With CAM-B3LYP, we obtain for Nb4Ga2AlScO16 [P1] (remark: doubtful: it includes the strain energy of another functional's geometry) an enthalpy of mixing ΔH_mix from the P-1 end members ScGaNb2O8 and AlGaNb2O8 of 6.282 meV/atom.